DFT results

We ran DFT (LDA) on a sheet of 1T-PtSe2 in P-3m1 (1 layer) and found that its E_f is -0.33 eV atom⁻¹.
When a (010) thin film of RuTiO₄ (thickness ≈ 13 Å, indexed as {110} in the underlying tetragonal cell, S substituted for the outermost O) is calculated with DFT (r2SCAN), the density of states within about 0.2 eV of the Fermi energy is 0.518 states/eV per atom, the spin polarization around the Fermi energy is -12.36 % and the largest on-site spin moment is 1.052 Bohr magnetons.
We ran DFT-PBEsol on ordered Rb₀.₅K₀.₅CuO₂(010) in Amm2 (4.7 Å slab) and found that its E_vac − E_CBM is 2.15 eV.
We ran MACE-MPA-0 (machine-learned potential) on Ba_La in Fe₂LaCeSi₂ in P4mm (1 out of 4) and found that its substitutional energy is 1.40 eV.
We ran DFT (LDA) on Ge_Ga in ordered In₀.₅Ga₀.₅As₀.₅Sb₀.₅ in R3m (1 out of 7) and found that its substitutional energy is 0.93 eV.
We ran HSE06@PBE on HfSiO4 in Cmmm and found that its calculated band-gap energy is 3.70 eV. Measurements on HfSiO4 (amorphous) find a band gap of 6.0 eV.
When ordered Al₀.₃₇₅Ga₀.₆₂₅As in Cm is calculated with DFT-PBE, the cell volume per atom is 23.7 Å^3/atom.
We ran WC on GaN(112̄0) (4.8 Å slab) and found that its E_vac − E_CBM is 4.20 eV. In experiments on GaN (wurtzite, P63mc), the electron affinity is 4.2 eV.
When TiLi₃NaSe₄ in P4̄3m is calculated with MACE-MPA-0 (machine-learned potential), the cell volume per atom is 26.5 Å^3/atom.
When S_I in K₃ClI₂ in P3̄m1 (1 out of 8) is calculated with DFT (r2SCAN), the substitutional energy is 2.80 eV.
When TiHf₂C₃ in P3̄m1 is calculated with DFT-PBEsol, the density of states within about 0.2 eV of the Fermi energy is 0.147 states/eV per atom, the G_Hill is 185.0 GPa, the Hill Young's modulus E_H is 447.0 GPa, the stiffness matrix element C11 is 496.2 GPa, the stiffness matrix element C12 is 128.7 GPa and the stiffness matrix element C13 is 143.1 GPa.
We ran DFT-PBE on V₅TaN₆ in P6̄2m (remark: doubtful: it includes the strain energy of another functional's geometry) and found that its E_f is -1.01 eV atom⁻¹.